Simulation summary

reaction Mo((CH3)3CN)2Cl* + Al(CH3)3Cl* → Mo((CH3)3CN)2(CH3)Cl* + Al(CH3)2Cl* on Mo(110) | harmonic transition-state theory on rev-vdW-DF2 (remark: this method missed its lab check on barriers; a ligand is bound by another atom than usual; the path may rise further; only an estimate, as no saddle converged; further bonds break past the saddle) | log10 of the backward rate constant in s⁻¹ (300 °C, per site at unit coverages): 0.0
polar o-phase (Pca21) Hf<sub>0.5</sub>Zr<sub>0.5</sub>O<sub>2</sub> (001) film with 6 layers of metal ions and vacuum on both sides, polar axis c, Hf and Zr in alternate planes, 1×2 cell, with 2 × (OH⁻ added on the positive face and H⁺ added on the negative face), doped with 2 Sm for Hf and 1 O vacancy per 53 Å² cell, dopants in the outermost cation layer at the polarization's negative face | one-shot HSE06 on r²SCAN+rVV10 orbitals and geometries (remark: not checked against measurements; includes a lasting rearrangement of the host) | solution energy (taking up bixbyite Sm2O3 and giving off monoclinic HfO2): -0.489 eV per Sm
SiO<sub>2</sub> layer on the 4H-SiC(11-20) surface, Si atom (bonded to 2 O at 1.65 to 1.68 Å, 1 C at 1.88 Å and 1 Si at 2.37 Å; 1.5 Å from the defect's centre; 0.7 Å into the amorphous SiO2 from the interface) at an O vacancy (charge -2; 2.0 Å into the amorphous SiO2 from the interface) in a stack | r²SCAN ΔSCF on HSE06 geometries (remark: atoms' shifts narrowly missed their lab check; one small model of the interface; its carriers may lie in a trap of the stack's own; the defect has rebonded away from its first site; the frozen core made Si's shifts 12% too large in test molecules) | core-level Si 2p binding-energy shift (relative to the same atom without the defect): -1.76 eV
zinc blende GaN with Zn on 37.5% of the cation sites and Mo on 12.5% of the cation sites, stress-free, one quasi-random Ga24Zn18Mo6N48 cell | LDA (remark: not checked against measurements; a structure has almost no gap, so the k-mesh may be too coarse; sensitive to the k-mesh or electronic state) | energy relative to the wurtzite phase: -43.1 meV per formula unit
amorphous InGaZnO4, reaction In-O + NH3 → In-NH2 + H-O of one molecule with one In-O bond, at one 2.27 Å bond picked for a low product, with the attacked In bonded to 5 O, and the leaving O to 1 Ga, 2 Zn and 1 In at angles of 90°, 95° and 118° to the bond | PBE0-D3(BJ) on r²SCAN+rVV10 geometries (remark: a learned potential made the glass) | computed gap of the cell at Γ (before the molecule comes): 3.34 eV | computed gap of the cell at Γ (with the molecule beside it, before it reacts): 3.38 eV
F–P bond cleavage in adsorbed PF on Pt(111), leaving F* and P* | RPBE//rev-vdW-DF2 (remark: not checked against measurements) | reaction energy (each species adsorbed separately): 1.18 eV
tin on the gallium site near the interface of a-HfO<sub>2</sub> on a-InGaZnO<sub>4</sub>, 1.2 Å into the amorphous InGaZnO4 from interface 1 | HISS (remark: one site in one model; one charge is only metastable; the glass itself may hold the carrier; includes a wider rearrangement of the stack; an unsure charge correction; the same calculation in HSE06 missed its lab check) | transition level above valence band of amorphous InGaZnO4 (+1/-1): 4.33 eV
HfZrO<sub>4</sub> (Pc), W<sub>Hf</sub> defect, polar orthorhombic phase, Hf and Zr in alternate (001) planes, charge 0, spin 1, about C1 symmetry, nucleus: W with 7 O at 2.03 to 2.26 Å, part of the defect and with the most spin | PBEsol on HSE06 geometries (remark: transition-metal guests' couplings missed their lab check; the orbital term is left out, and may be large; the isotropic part lacks core polarization) | axial ¹⁸³W hyperfine coupling b (A∥ = a + 2b): 8.65 MHz
SiH<sub>4</sub>(ads) → SiH<sub>3</sub>(ads) + H(ads) on Si-terminated NbSi<sub>2</sub>(10-12), N(CH<sub>3</sub>)<sub>2</sub>-precovered at 3.9 nm⁻², 1.53 nm² cell | r²SCAN+rVV10//rev-vdW-DF2 (remark: the same calculation in rev-vdW-DF2 missed its lab check on clean surfaces' barriers; the layer rearranges into a higher form than its reference, and a lower one may exist; any barrier to entering the layer is left out) | energy of the transition state relative to the gas-phase reactant: -0.35 eV
m-phase ZrO<sub>2</sub> (P21/c) containing gallium at 9.38% and vanadium at 9.38% of all cations, stress-free, one quasi-random Zr26Ga3V3O64 cell | r²SCAN+rVV10 | effective coordination number of O: 2.9 | mean bond length of O: 2.055 Å
the gas-phase abstraction SiH(CH3)3 + NH2 → SiH(CH2)(CH3)2 + NH3 | ωB97M-V//ωB97X-D3(BJ) | Eckart tunneling factor at the highest transition state (100 °C): 9.4 | Eckart tunneling factor at the highest transition state (200 °C): 3.8 | Eckart tunneling factor at the highest transition state (300 °C): 2.5 | Eckart tunneling factor at the highest transition state (400 °C): 1.9
RuO4 adsorbed on Si(110), with one H on each top Si atom, coverage 0.80 per nm², reacted: split into RuO3H (with H from the surface, on Si) and O (on Si), 1 Ru-O bond opened | rev-vdW-DF2//r²SCAN+rVV10 (remark: not checked against measurements; other products may be lower) | reactive adsorption energy from the gas (negative if exothermic): -5.04 eV
alpha-Al2O3 (R-3c), Zn on Al's site next to a vacancy of O, charge 0, spin 1/2, about C1 symmetry, nucleus: O with 3 Al at 1.80 to 1.94 Å and 1 Zn at 2.17 Å, 2.17 Å from the atom with the most spin | HSE06 | principal ¹⁷O hyperfine value (smallest in size): -18.4 MHz | principal ¹⁷O hyperfine value (middle in size): -18.4 MHz | principal ¹⁷O hyperfine value (largest in size): -33.8 MHz | core-polarization part of the isotropic ¹⁷O hyperfine coupling: 3.76 MHz
amorphous indium gallium zinc oxide with an atomic ratio of In:Ga:Zn = 4:2:3, In atom (bonded to 5 O; 2.60 Å from the defect) at an O vacancy holding two H (charge 0; as two H on metals; the missing O was bonded to 1 In, 1 Ga and 2 Zn; nearest metals Ga at 1.6 Å, Zn at 1.9 Å, In at 2.5 Å, Zn at 2.7 Å and Zn at 3.4 Å) | HSE06 on r²SCAN geometries (remark: such values missed their lab check, which had only other elements; a learned potential made the glass) | quadrupole coupling C_Q of ¹¹⁵In: 166 MHz
HfO2 (Pca21), N on O's site next to Sr on Hf's site, charge 0, spin 1/2, on the O site with 3 Hf at a mean 2.10 Å, about C1 symmetry, nucleus: Hf with 7 O at 2.02 to 2.34 Å, 2.97 Å from the atom with the most spin | DD-PBE0 on HSE06 geometries (remark: the electron may be partly the host's own; the isotropic part lacks core polarization) | isotropic ¹⁷⁷Hf hyperfine coupling a: 11.2 MHz | axial ¹⁷⁷Hf hyperfine coupling b (A∥ = a + 2b): 1.74 MHz
the aqueous cleavage of the In-N bond of In(NH2)2(NH3)-NHIn(NH2)2(NH3) (a cluster model of InN) by HF2⁻, 3 further explicit waters, etchant at 1 mol/L, a path on which the metal first binds the new group | PBE0-D3(BJ)/SMD//B3LYP-D4 (remark: this method missed its lab check; includes the metal's uptake of water; the metal may hold too few waters; forms with a further bridge, which can be much lower, were left out) | Gibbs energy of the reactant complex relative to the separated reactants (25 °C): -166.9 kJ/mol | Gibbs energy of the first transition state relative to the separated reactants (In-F forms, 25 °C): -143.8 kJ/mol | Gibbs energy of the intermediate relative to the separated reactants (with the bond whole and a new group other than water on the metal, 25 °C): -163.7 kJ/mol | Gibbs energy of the second transition state relative to the separated reactants (In-N breaks, 25 °C): -114.6 kJ/mol | Gibbs energy of the product complex relative to the separated reactants (25 °C): -148.1 kJ/mol